Calculated properties

formula; method; Mn-L bond length in the reactant (L = leaving ligand, bound through C) [Å]; total Wiberg-Mayer bond order to the dissociating ligand; reciprocal of the compliance constant of the bond that breaks [N/m]; Bader charge of the leaving ligand in the reactant [e]; vertical electronic dissociation energy (unrelaxed fragments) [kJ mol⁻¹]
gas-phase reaction MnCl(CO)5 → MnCl(CO)4 + CO; PBE0-D3(BJ); 1.858; 0.70; 222; -0.08; 162